First-principles data

## In3AsSb2 (I-4m2)
PET-MAD-S 1.6 (machine-learned potential) results
formation energy: -0.27 eV per atom

## La2GaSi2Ge (P-6m2)
DFT-HSE06 results
remark: doubtful: it includes the strain energy of another functional's geometry
formation energy: -0.72 eV per atom

## Li₂AgAl₃Te₆ (P31m)
DFT-r2SCAN results
formation energy: -0.57 eV per atom

## MoPt₆Zn (P4/mmm)
DFT-r2SCAN results
formation energy: -0.36 eV per atom

## TaCu2Al (P4mm)
DFT-HSE06 results
remark: doubtful: it includes the strain energy of another functional's geometry
formation energy: -0.13 eV per atom

## RbVI₃ (P6₃/mmc)
DFT-HSE06 results
remark: not the ground state
formation energy: -1.41 eV per atom

## Hf₄RhAg (P4/mmm)
DFT-HSE06 results
formation energy: -0.41 eV per atom

## ZnCP2 (R-3m)
LAK results
formation energy: 0.48 eV per atom

## ZnHfO₃ (R3c)
RPA@r2SCAN results
remark: doubtful: it includes the strain energy of another functional's geometry
formation energy: -2.90 eV per atom

## V₂InN (P6₃/mmc)
r2SCAN+rVV10 results
formation energy: -0.74 eV per atom

## CdMg2O3 (P3m1)
RPA@r2SCAN results
formation energy: -2.30 eV per atom

## NbMoSSe₃ (P3m1)
HSE06+D3(BJ) results
formation energy: -0.90 eV per atom